Computed values

With rev-vdW-DF2//r²SCAN+rVV10, we obtain for the reaction Hf(CH3COO)2* + 2 F* → Hf vacancy + HfF2(CH3COO)2(g) at a top Hf atom (originally bonded to 6 F; already out on the surface, 6.3 Å from its lattice site) on HfO2(-111) (monoclinic, fluorinated surface, 18.3 F/nm²) (reconstructed surface, 1.31 nm² cell) (remark: not checked against measurements; the surface has many rebuilt forms, and lower ones may exist; the surface is metastable, as it has a lower form) an energy change on desorption of the etch product of 2.84 eV.